{"compound": "melt-quenched amorphous InGaZnO4 (quench rate 270 K/ps)", "system": "O atom (bonded to 1 In and 2 Ga; 3.52 Å from the defect) at an O vacancy holding one H (charge -1; as H on metal; the missing O was bonded to 2 In and 1 Ga; nearest metals Zn at 1.5 Å, In at 1.9 Å, Zn at 2.1 Å, Zn at 2.6 Å and Ga at 3.0 Å)", "method": "HSE06 on r2SCAN geometries", "remark": "such values missed their lab check; a learned potential made the glass; metals trap two of the electrons, and in HSE06 such forms are almost never as stable as charge +1; includes a lasting rearrangement of the glass", "quadrupole coupling C_Q of ¹⁷O [MHz]": 3.38}